Calculated properties

Si(111)–Ga interface; r2SCAN; interfacial energy σ: 0.67 J/m²
Gd3NbO7(100) on Cs2TeCl6(110); r²SCAN+rVV10; work of separation: 1.18 J/m²; smallest cross-interface atomic separation: 1.82 Å; interface dipole potential step ΔV: -1.79 eV
AuSn on Si(110); r²SCAN with HSE06 band edges (remark: this method failed its lab check); electron Schottky barrier: 0.86 eV; hole Schottky barrier: 0.26 eV
PtSn2(110) on Cu2CdGeTe4(001); r²SCAN+rVV10 (remark: this method failed a lab check: work of separation); work of separation: 0.69 J/m²